Simulation summary

monoclinic CaPt3P2F2 (C2/m) was studied in r2SCAN, where its volume equals 16 Å³ per atom.
tetragonal Rb2TlGaO4 (I-4) was studied in r2SCAN, where its density equals 5.83 g/cm³, its energy above competing phases equals 31 meV/atom and its cohesive energy equals 3.76 eV/atom.
monoclinic AuRuO2 (C2/m) was studied in r2SCAN, where its net magnetic moment equals 0.0 μB per atom.
Within HSE06, Hg2SiSF6 (Fd-3m) is found to have a calculated least direct gap of 3.94 eV and a calculated band gap with spin-orbit coupling of 3.93 eV.
Co6RhPt (Fm-3m) was studied in r2SCAN, where its volume equals 12 Å³ per atom.
Within r2SCAN+rVV10, Cu5GaO3S (P21/c) is found to have a calculated least direct gap of 0.24 eV.
Within r2SCAN, orthorhombic Ta2CoB2 (031) (Immm) is found to have a surface energy of 3.5 J/m².
Within r2SCAN+rVV10, rhombohedral MgMnFeS3 (R3m) is found to have a formation energy of -1.1 eV per atom.
tetragonal Ti2GaSi (I41md) was studied in r2SCAN, where its net magnetic moment equals 0.0 μB per atom.
Within r2SCAN, cubic Sc48AgZn7Ga8C16 (Fm-3m) is found to have a density of 4.00 g/cm³, a cohesive energy of 5.03 eV/atom and a states at Fermi level of 0.707 per eV per atom.
monoclinic BiVSiO6 (P21/c) was studied in r2SCAN+rVV10, where its calculated least direct gap equals 3.15 eV.
Within HSE06, rhombohedral Mg3Fe9O15N (R3m) is found to have a net magnetic moment of 0.9 μB per atom.
Within r2SCAN, the (01-12) surface of CoB (R-3m) (no spin) is found to have a surface energy of 2.3 J/m².
cubic Sr3PbSe4 (Pm-3m) was studied in HSE06, where its calculated band gap equals 1.8 eV.
Within r2SCAN+U, triclinic Lu3CuO6 (P-1) is found to have a density of 9.32 g/cm³ and an energy above competing phases of 34 meV/atom.
orthorhombic LaBiSbO6 (Cmc21) was studied in r2SCAN+rVV10, where its net magnetic moment equals 0.0 μB per atom.
Within r2SCAN, orthorhombic sodium tetrahydridogallate (NaGaH4) (Cmcm) is found to have an energy to give off H2 of 0.12 eV per molecule and a mass that the first step gives off as H2 of 2.08 %.
Within r2SCAN, trigonal ZnHfN (P3m1) is found to have a density of 10.19 g/cm³, an energy above competing phases of 323 meV/atom, a cohesive energy of 5.16 eV/atom and a states at Fermi level of 0.19 per eV per atom.
triclinic GeTeS4 (P1) was studied in r2SCAN+rVV10, where its volume equals 26 Å³ per atom.
Within r2SCAN, FeN (F-43m) is found to have a density of 5.30 g/cm³, an energy above competing phases of -106 meV/atom and a cohesive energy of 4.88 eV/atom.
trigonal Bi2B9S9 (P-3m1) (no spin) was studied in r2SCAN+rVV10, where its formation energy equals -0.4 eV per atom.
Within r2SCAN, Ba11Fe6O8(AsO4)8 (C2) is found to have a formation energy of -2.2 eV per atom.
Within r2SCAN+DMFT at 600 K, paramagnetic, monoclinic RuReO4 (P21) (double counting: following, bands: r2scan, kelvin: 600) is found to have a paramagnet's gap by DMFT of 0.0 eV, a mass enhancement by DMFT of 1.02, an electronic heat capacity coefficient γ by DMFT, per formula unit of 6.6 mJ/(mol K²), a paramagnet's largest lasting local moment along one axis by DMFT of 0.05 μB and a largest instantaneous local moment along one axis by DMFT of 1.26 μB.
trigonal ScFeGeTe (P3m1) was studied in r2SCAN, where its bulk modulus equals 61 GPa.